Calculated properties

dissociative attachment of an electron to the isolated 1:1 pyridine adduct of InH3 to give the InH3⁻ anion and free pyridine (py: pyridine) was studied in r2SCAN-D4//ωB97X-D3(BJ) (remark: not checked against measurements), where its thermochemical threshold at 0 K equals 0.19 eV. Within r2SCAN-D4//ωB97X-D3(BJ), the gas-phase DEA reaction VO(NH2) + e⁻ → V(NH2)⁻ + O (remark: not checked against measurements) is found to have a thermochemical threshold at 0 K of 5.96 eV.